gas-phase protolysis SiH3N(CH3)2 + N2H4 → SiH2(N(CH3)2)(NHNH2) + H2 by PBE0-D3(BJ)//ωB97X-D3(BJ) => H(products) − H(reactants) at 298 K -55.6 kJ/mol